Calculated properties

| formula | case | method | E_form [eV per atom] |
|---|---|---|---|
| 1T-titanium diselenide | spin polarization neglected | r2SCAN+rVV10 | -1.30 |